| Formula | Symmetry | System | Functional | Remark | Theoretical band gap E_g [eV] |
|---|---|---|---|---|---|
| orthorhombic cesium rubidium gold phosphide CsRbAuP | Ama2 | (010) surface plane, film 19.0 angstroms in thickness | HISS | doubtful: the gap is so narrow that the bands may be crossed or inverted | 0.1 |
| orthorhombic NbPt3 intermetallic | Pmmn | - | hybrid DFT (HSE06) | - | 0.0 |